DFT results

r2SCAN on rescaled RPBE geometries predicts that interstitial phosphorus in cubic cobalt metal (Co) (space group Fm-3m) (ferromagnetic, under 1 bar each of PH3 and H2, if no compound forms) (remark: not checked against measurements; this functional tends to overestimate metals' moments) has a common logarithm of the equilibrium P-to-host atom ratio in solid solution at 100 °C of -34.5, a common logarithm of the equilibrium P-to-host atom ratio in solid solution at 400 °C of -18.5 and a common logarithm of the equilibrium P-to-host atom ratio in solid solution at 800 °C of -11.0.